- adsorbate-free Cu (111) facet, surface Cu atom (bonded to 9 Cu, and to Ti of the adsorbate; level with the adsorbate-free surface's top heavy atom) beside intact adsorbed Ti(OMe)4, θ = 1.14 nm⁻²: r²SCAN ΔSCF on r²SCAN+rVV10 geometries (remark: its lab check passed, but had no case like this) core-level Cu 2p3/2 binding energy (from the Fermi level, calibrated to one measured line) 932.62 eV, core-level Cu 2p3/2 binding-energy shift (relative to the substrate's own line) -0.19 eV, initial-state part of the Cu 2p3/2 shift (relative to the substrate's own line) -0.29 eV, final-state (screening) part of the Cu 2p3/2 shift (relative to the substrate's own line) 0.10 eV